Computed values

triclinic Sr4CuMn2O9 (space group P1) by r²SCAN+U shifted to the HSE06 gap -> index of refraction at 16° to the b-axis for a wavelength of 589 nm 2.06, refractive index n for 589 nm light polarised at 45° to the c axis 2.07, refractive index n along [100] at λ = 589 nm 2.21